AsGa4PSb2 (Amm2, #38), neutral Ga vacancy defect (Vac_Ga) (next to 1 As, 1 P and 2 Sb), 32-atom cell, from the pure elements
functional: r²SCAN
remark: doubtful
ΔEf: 2.70 eV

Sc2In3AlN6 (scandium indium aluminum nitride) (Pmm2, #25), neutral Sc on the In site (Sc_In) (site 3 of 3), 48-atom cell, from the pure elements
functional: PBEsol
ΔEf: -4.76 eV

intermetallic NbRhCo4 (F-43m, #216), neutral interstitial H (H_i), 24-atom cell, from the pure elements
functional: PBEsol
ΔEf: 0.12 eV

intermetallic Mg4Sc5Al (P4/mmm, #123), neutral Al on the Mg site (Al_Mg) (8-fold site), 40-atom cell, from the pure elements
functional: PBEsol
ΔEf: -1.03 eV